Simulation summary

When the third transition state in the aqueous cleavage of the In-O bond of In(OH)2(H2O)-OSi(OH)3 (a cluster model of a silicate of In) by F⁻ (3 further explicit waters, etchant at 1 mol/L, a path on which the metal first binds the new group; at this point: In-O breaks) is calculated with B3LYP-D4/C-PCM, the In-O distance (bond to the leaving group) is 2.657 Å.